Calculated properties

formula; system; method; remark; result
reaction cyclo[CH2CH2CH2CHCH2CH2CHCH]* → cod* + H* on Si-terminated IrSi(011) (axes b < a < c); cod: 1,5-cyclooctadiene; harmonic transition-state theory on r²SCAN+rVV10//rev-vdW-DF2; the same calculation in rev-vdW-DF2 missed its lab check on barriers; "log10 of the forward rate constant in s⁻¹ at 200 °C 3.2; log10 of the forward rate constant in s⁻¹ at 300 °C 4.9; log10 of the forward rate constant in s⁻¹ at 400 °C 6.1; log10 of the reverse reaction rate per site in s⁻¹ at unit coverages and 300 °C 6.5"
CCHCHCCHO(a) → CHCHCCHO(a) + C(a) on the iridium (111) surface; -; harmonic transition-state theory on r²SCAN+rVV10//rev-vdW-DF2; the same calculation in rev-vdW-DF2 missed its lab check on barriers; "log10 of the forward rate constant in s⁻¹ at 200 °C -0.1; log10 of the forward rate constant in s⁻¹ at 300 °C 2.2; log10 of the forward rate constant in s⁻¹ at 400 °C 3.9; log10 of the reverse reaction rate per site in s⁻¹ at unit coverages and 300 °C 1.2"
dissociation of adsorbed AlH(CH3)F into adsorbed Al(CH3)F and an adsorbed H atom on Al-terminated γ-TiAl(110); -; harmonic transition-state theory on optB88-vdW//rev-vdW-DF2; the same calculation in rev-vdW-DF2 missed its lab check on barriers; "log10 of the forward rate constant in s⁻¹ at 200 °C 12.6; log10 of the forward rate constant in s⁻¹ at 300 °C 12.7; log10 of the forward rate constant in s⁻¹ at 400 °C 12.7; log10 of the reverse reaction rate per site in s⁻¹ at unit coverages and 300 °C 8.6; log10 of the reactive sticking probability at 300 °C 0.0"
reaction cymene* → cyclo[C(C(CH3)2)CHCHC(CH3)CHCH]* + H* on Ru(10-11); cymene: p-cymene; harmonic transition-state theory on RPBE//rev-vdW-DF2; -; "log10 of the forward rate constant in s⁻¹ at 200 °C 10.1; log10 of the forward rate constant in s⁻¹ at 300 °C 10.6; log10 of the forward rate constant in s⁻¹ at 400 °C 10.9; log10 of the reverse reaction rate per site in s⁻¹ at unit coverages and 300 °C 7.5; log10 of the reactive sticking probability at 300 °C -3.6"